Simulation summary

α-quartz SiO2(0001) with 9.7 geminal silanols per nm², surface O atom (bonded to Si; accepting an H bond from N, accepting an H bond from O; level with the adsorbate-free surface's top heavy atom) beside reacted HNEt2 (turned into C4H12N (with H from the slab, with no bond to the surface)), coverage 0.70 per nm² by HSE06 ΔSCF on r²SCAN+rVV10 geometries (remark: its lab check passed, but had no case like this; other products may be lower) => O 1s BE (vs. E_vac of the adsorbate-free surface, one-point calibration to experiment) 536.03 eV, O 1s CLS relative to the substrate component -1.95 eV
pristine (-111) facet of m-HfO2, surface O atom (bonded to 3 Hf, and to Zr of the adsorbate; 0.6 Å below the adsorbate-free surface's top heavy atom) beside the adsorbed product of the step ZrCp(NMe2)3 → Zr(C5H5)(NMe2)2* + NMe2*, adsorption density 0.76 nm⁻² by PBEsol ΔSCF on r²SCAN+rVV10 geometries (remark: its lab check passed, but had no case like this; the product may have lower forms) => O 1s BE (vs. E_vac of the adsorbate-free surface, one-point calibration to experiment) 535.58 eV, O 1s CLS relative to the substrate component -0.08 eV
Si(100)-(2×1), with one Cl on each dimer atom, O atom (in C4H12O4Ti; bonded to C and Ti; O-C 1.40 Å, O-Ti 1.77 Å) of reacted Ti(OMe)4 (turned into C4H12ClO4Ti (with Cl from the slab, on Si)), coverage 0.85 per nm² by HSE06 ΔSCF on r²SCAN+rVV10 geometries (remark: its lab check passed, but had no case like this; other products may be lower) => O 1s BE (vs. E_vac of the adsorbate-free surface, one-point calibration to experiment) 537.03 eV
hydroxyl-covered monoclinic ZrO2(-111) with a bridging OH density of 4.5 × 10¹⁴ cm⁻², O atom (bonded to H and P; donating an H bond to O; one of 2 alike) of intact adsorbed BuPO3H2, adsorption density 0.75 nm⁻² by r²SCAN ΔSCF on r²SCAN+rVV10 geometries (remark: its lab check passed, but had no case like this; at best metastable, as a reacted form is lower) => O 1s BE (vs. E_vac of the adsorbate-free surface, one-point calibration to experiment) 537.33 eV, O 1s CLS relative to the substrate component 2.67 eV, initial-state O 1s chemical shift referenced to the substrate signal 1.01 eV, core-hole screening contribution to the O 1s BE shift relative to the substrate signal 1.66 eV
hydroxylated α-Al2O3(0001), with 15.3 bridging OH per nm², O atom (in a molecule with no bond to the surface; bonded to C; one of 3 alike) of intact adsorbed tricarbonyl(1,3-cyclohexadiene)ruthenium, coverage 0.73 per nm² by r²SCAN ΔSCF on r²SCAN+rVV10 geometries (remark: its lab check passed, but had no case like this) => O 1s BE (vs. E_vac of the adsorbate-free surface, one-point calibration to experiment) 538.29 eV, O 1s CLS relative to the substrate component 4.05 eV, initial-state O 1s chemical shift referenced to the substrate signal 4.07 eV, core-hole screening contribution to the O 1s BE shift relative to the substrate signal -0.02 eV
hydroxylated wurtzite ZnO(0001), with 5.6 bridging OH per nm², surface O atom (bonded to 2 H and Zn; donating 2 H bonds to O; 0.6 Å above the adsorbate-free surface's top heavy atom) beside reacted iPrOH (split into C3H7O (on Zn) and H (on O)), coverage 0.92 per nm² by HSE06 ΔSCF on r²SCAN+rVV10 geometries (remark: the slab has an unscreened polarization field; the slab's own field lowers the top's lines by roughly 0.2 eV against the substrate's; other products may be lower) => O 1s BE (vs. E_vac of the adsorbate-free surface, one-point calibration to experiment) 535.46 eV, O 1s CLS relative to the substrate component 2.34 eV